Computed values

Formula & Case & Method & Remark & Molecular E$_{ads}$, negative for exothermic adsorption [eV] \\
\hline
amorphous Si3N4 with 4.3 NH2 and 4.3 NH per nm² & Hf(NO3)4 adsorbed on a full inhibitor layer of acetylacetone (enol) (bound by Hacac + NH2* → C5H7O2* + NH3; 3.4 per nm²), 1.16 nm² cell & optB88-vdW//r²SCAN+rVV10 & not checked against measurements; one patch of a glass that a learned potential made; the slab has a lower form & -1.70 \\
methylated amorphous SiO2 (a model of SiOCH), with 2.8 Si-CH3 and 1.4 OH per nm² & AlCl3 adsorbed on a full inhibitor layer of (dimethylamino)trimethylsilane (bound by SiMe3(NMe2) + H* → SiC3H9* + C2H7N; 0.7 per nm²), 1.45 nm² cell & r²SCAN+rVV10 & not checked against measurements; one patch of a glass that a learned potential made; the slab may have a lower form & -1.21 \\
a-HfO$_2$ with a surface OH coverage of 6.7 per nm² & pinacolborane adsorbed, 1.19 nm² periodic slab model & optB88-vdW//r²SCAN+rVV10 & not checked against measurements; includes a surface proton's move; one patch of a glass that a learned potential made & -1.46 \\
clean tungsten (110) surface & MoCl5 adsorbed on a full inhibitor layer of benzaldehyde (bound by benzaldehyde → C7H5O* + ½ H2; 2.0 per nm²), less one molecule per cell,, 1.48 nm² periodic slab model & optB88-vdW//r²SCAN+rVV10 & not checked against measurements & -6.08 \\